DFT results

When Y5Pd14 in P-1 (compare: mixture) is calculated with BEEF-vdW, the BEEF-vdW formation energy is -0.846 eV atom⁻¹, the formation energy uncertainty from the BEEF-vdW ensemble is 0.098 eV atom⁻¹, the ensemble spread of the energy of decomposition into competing phases is 10 meV atom⁻¹ and the fraction of the ensemble in which it is lower in energy than the mixture of competing phases is 0.00 %.

We ran BEEF-vdW on NbZrC₂ in No. 194 (compare: structure) and found that its BEEF-vdW formation energy is -0.653 eV atom⁻¹, its formation energy uncertainty from the BEEF-vdW ensemble is 0.190 eV atom⁻¹, its ensemble spread of the energy difference from the lower-energy structure in the trial report is 7 meV atom⁻¹ and its percentage of ensemble members favoring it over the trial's reported lower-energy structure is 0.00 %.

When hP16-WB₃ (compare: structure) is calculated with BEEF-vdW, the BEEF-vdW formation energy is -0.282 eV atom⁻¹, the formation energy uncertainty from the BEEF-vdW ensemble is 0.042 eV atom⁻¹, the ensemble spread of the energy difference from the lower-energy structure in the trial report is 2 meV atom⁻¹ and the percentage of ensemble members favoring it over the trial's reported lower-energy structure is 0.00 %.

We ran BEEF-vdW on L21 AlTiFe₂ (compare: mixture) and found that its BEEF-vdW formation energy is -0.415 eV atom⁻¹, its formation energy uncertainty from the BEEF-vdW ensemble is 0.057 eV atom⁻¹, its ensemble spread of the energy of decomposition into competing phases is 43 meV atom⁻¹ and its fraction of the ensemble in which it is lower in energy than the mixture of competing phases is 97 %.